First-principles data

When In-doped SiGe (F-43m, 6.25% of Ge sites substituted, 1.5×10²¹ cm⁻³) (periodically doped ordered alloy, neutral impurities, r2SCAN cell parameters from before doping, excluding SOC) is calculated with r²SCAN (remark: the same calculation in HSE06 missed its lab check), the calculated bandgap shift upon doping, measured between the host-like band edges is -0.147 eV.
We ran LAK on r2SCAN geometries on InAs (F-43m) with Te replacing 1.56% of the As atoms (2.8×10²⁰ cm⁻³) (periodic dopant array, charge state q = 0, cell fixed to the undoped r2SCAN+rVV10 lattice, no SOC) (remark: the same calculation in HSE06 missed its lab check) and found that its calculated bandgap shift upon doping, measured between the host-like band edges is 0.011 eV.